Calculations on YSn₂ (space group P6/mmm, #191) with SevenNet-0 (machine-learned potential) (remark: doubtful: it relaxed to a cell whose proportions differ from the given one's by over 8%) yield a bulk modulus of 49 GPa.

Calculations on Na5CuO2Te (space group P4/mmm) (+2.4% shear strain between [100] and [001]) with DFT (r2SCAN) (remark: doubtful: the cell may not be fully relaxed) yield a hole mass (harmonic mean over directions) of 1.278 m_e.

With hybrid DFT (HSE06), we obtain for Hf₄Mo (space group R3̄m, #166) (lattice fixed to that of Ta₄Mo) an elastic constant C33 of 407.5 GPa, an elastic constant C44 of 71.13 GPa, a Poisson's ratio (Hill average) of 0.338, a longitudinal speed of sound in a polycrystal of 4.616 km/s, a transverse speed of sound in a polycrystal of 2.281 km/s and an elastic Debye temperature of 293.9 K.

With PET-OMat-S (machine-learned potential), we obtain for WPd₂Ag (space group P4/mmm, #123) (pressure: 16 GPa) a volume of 15 Å³ per atom.